DFT results

[PBEsol] monoclinic BiAcK₂Te₄ in No. 10: direction-averaged hole mass mh (harmonic mean) = 0.527 m_0
[PBEsol] tetragonal Ni₉PdCo₂ in No. 123: mean atomic volume = 11 Å³/atom
[r2SCAN] orthorhombic CuAgPdS₄ in No. 74: a-axis length = 6.704 Å, cell parameter along the b axis = 7.099 Å, lattice constant c = 10.99 Å, ρ_calc = 5.157 g/cm3, mean nearest-neighbour distance = 2.352 Å, shortest Ag–neighbor distance in the first coordination shell = 2.450 Å
[r²SCAN+rVV10] monoclinic Bi₂PbTe₂Se₂ in No. 10, +1.5% strain applied along the [100] axis: a-axis length = 7.557 Å, cell parameter along the b axis = 4.312 Å, lattice constant c = 14.13 Å, ρ_calc = 7.629 g/cm3, mean nearest-neighbour distance = 3.012 Å, shortest Se–neighbor distance in the first coordination shell = 2.868 Å
[PBEsol] monoclinic FeMn₅ in No. 8, +1.6% biaxial strain parallel to (100), zero out-of-plane strain: electronic DOS in a window of about ±0.2 eV centered on the Fermi energy = 1.261 states/eV per atom, elastic strain energy = 11.58 meV atom⁻¹, half-trace of the in-plane stress tensor (compression negative) = 10.74 GPa
[PBEsol] tetragonal CdBeSe₂ in No. 122: direction-averaged hole mass mh (harmonic mean) = 0.355 m_0, G_Hill = 29.20 GPa, Young's modulus (Voigt–Reuss–Hill average) = 76.10 GPa, single-crystal elastic constant C11 = 95.76 GPa, single-crystal elastic constant C12 = 53.17 GPa
[r²SCAN-L] Sn2BiAsSe5 in Cmc21: formation energy per atom = -0.2 eV/atom
[v2-sregTM] rhombohedral AlRuO₃ in No. 148: magnetic moment per atom = 0.2 μB/atom
[SevenNet-l3i5 (machine-learned potential)] tetragonal MnLaMg₂Ba in No. 123: mean atomic volume = 30 Å³/atom
[PBEsol] tetragonal ordered Mg₀.₁₂₅Cd₀.₇₅Zn₀.₁₂₅S in No. 111, under 4 GPa: direction-averaged hole mass mh (harmonic mean) = 0.367 m_0
[MS-B86bl] rhombohedral perovskite CuLaO₃: electronic DOS in a window of about ±0.2 eV centered on the Fermi energy = 0.261 states/eV per atom
[r2SCAN] monoclinic Al₄Ga₂P₃As₃ in No. 6, -1% isotropic strain within the (001) plane: a-axis length = 6.752 Å, cell parameter along the b axis = 3.899 Å, lattice constant c = 9.693 Å, ρ_calc = 3.678 g/cm3, mean nearest-neighbour distance = 2.378 Å, shortest Al–neighbor distance in the first coordination shell = 2.356 Å
[SCAN] CrRh in Pm-3m (remark: doubtful: it includes the strain energy of another functional's geometry): energy difference ΔE with respect to the Pmma phase = -62.21 meV atom⁻¹
[TASK] monoclinic FeMn₃B₃C in No. 6, +1.6% isotropic strain within the (001) plane: computed bandgap = 0.0 eV
[MACE-MPA-0 (machine-learned potential)] orthorhombic BaCd₃O₄ in No. 65: formation energy per atom = -1.4 eV/atom
[LDA] cubic TaHf in No. 221, -2.25% isotropic strain within the (001) plane: electronic DOS in a window of about ±0.2 eV centered on the Fermi energy = 1.735 states/eV per atom, ⟨vF⟩ = 4.521 10⁵ m/s, half-trace of the in-plane stress tensor (compression negative) = -1.873 GPa
[PBEsol+D3(BJ)] tetragonal ZnAgAsO₄ in No. 82: computed Eg^dir = 1.520 eV
[SCAN] trigonal Ga₂In₄P₃As₃ in No. 156: formation energy per atom = -0.3 eV/atom
[HSE06] triclinic Al₂SbAsS₆Se₂ in No. 1: computed Eg^dir = 2.705 eV
[r²SCAN0] C6H14N4O4Te2 in P-1: computed bandgap = 3.5 eV
[r2SCAN] trigonal In₄NAs₃ in No. 156, in the In₄NP₃ lattice: electronic DOS in a window of about ±0.2 eV centered on the Fermi energy = 0.067 states/eV per atom, G_Hill = 23.39 GPa, Young's modulus (Voigt–Reuss–Hill average) = 64.78 GPa, single-crystal elastic constant C11 = 121.9 GPa, single-crystal elastic constant C12 = 77.74 GPa, single-crystal elastic constant C13 = 70.90 GPa
[rVV10] monoclinic C₆H₄ClNO in No. 4, under 1 GPa: mean atomic volume = 10 Å³/atom
[AM05+SOC] tetragonal Mn₂Ba₂O₅ in No. 123 (remark: not the ground state): magnetic moment per atom = 0.9 μB/atom
[HSE06] monoclinic SnSi₄O₉ in No. 5, under 6 GPa: largest O–ligand distance in the first coordination shell = 1.824 Å, volume change = -4.249 %